Simulation summary

## gas-phase reaction TaCl3(OiPr)2 → TaCl2(OiPr)2 + Cl
a collision-limit estimate on CCSD(T)//PBE0-D3(BJ) results
remark: not checked against measurements
upper-limit estimate of log10(k∞ / s⁻¹) at T = 200 °C: -27.2
upper-limit estimate of log10(k∞ / s⁻¹) at T = 300 °C: -19.4
upper-limit estimate of log10(k∞ / s⁻¹) at T = 400 °C: -13.9

## gas-phase reaction WO2(OtBu)2 → WO2(OtBu) + OtBu
a collision-limit estimate on r2SCAN-D4//PBE0-D3(BJ) results
remark: not checked against measurements
upper-limit estimate of log10(k∞ / s⁻¹) at T = 200 °C: -28.9
upper-limit estimate of log10(k∞ / s⁻¹) at T = 300 °C: -20.2
upper-limit estimate of log10(k∞ / s⁻¹) at T = 400 °C: -14.1